[r²SCAN ΔSCF on r²SCAN+rVV10 geometries] (101) surface of α-cristobalite SiO2 bearing 2.4 trimethylsiloxy and 2.4 OH groups per square nanometer, Cl atom (in BCl2; bonded to B; one of 2 alike) of reacted BCl3 (split into CH3BCl2 (with CH3 from the slab, with no bond to the surface) and Cl (on Si)), adsorbed at a surface density of 0.61 × 10¹⁴ per cm² (remark: not checked against measurements; one of several forms of this termination; other products may be lower): core-level Cl 2p3/2 binding-energy shift (relative to Cl bonded to B in gaseous BCl3) = -1.80 eV, initial-state part of the Cl 2p3/2 shift (relative to Cl bonded to B in gaseous BCl3) = -1.04 eV, final-state (screening) part of the Cl 2p3/2 shift (relative to Cl bonded to B in gaseous BCl3) = -0.76 eV